RPBE gives a single Ta adatom on 1.5% biaxially tensile-strained Ir(111) (remark: the same calculation in r2SCAN+rVV10 missed its lab check on metal adatoms) an adsorption energy relative to the free atom (negative = bound) of -7.665 eV.